Computed values

thermal ALD of Cu on Cu(111) from [Cu(iPr-amd)]2, then NH3, then H2, doses: 10 Pa for 2 s then 100 Pa for 10 s then 100 Pa for 10 s, with 5 s purges, iPr-amd: N,N'-diisopropylacetamidinate
functional: a mean-field microkinetic model on r2SCAN+rVV10//rev-vdW-DF2 (worse than guessing on published processes)
remark: this model missed its lab check; the precursor already loosens a ligand as it lands; the model has no sink for the precursor's carbon, so any that stays limits growth; unlimited, CVD-like growth from an endless supply of gas
net Cu growth per cycle (100 °C): 16 atoms/nm²
net Cu growth per cycle (200 °C): 6000 atoms/nm²

thermal ALD of CuAl2 on Al-terminated θ-CuAl2(001) from [Cu(Me-amd)]2, then Al(CH3)3, doses: 10 Pa for 2 s then 100 Pa for 10 s, with 5 s purges, Me-amd: N,N'-dimethylacetamidinate
functional: a mean-field microkinetic model on r2SCAN+rVV10//rev-vdW-DF2 (worse than guessing on published processes)
remark: this model missed its lab check; growth from the precursor alone may be false; the precursor already loosens a ligand as it lands; the model has no sink for the precursor's carbon, so any that stays limits growth; saturation is unsure, as dense layers rebuild the surface; growth, off the film's composition, with solid AlN favoured; the co-reactant alone keeps depositing its own metal
net Cu growth per cycle (300 °C): 2.4 atoms/nm²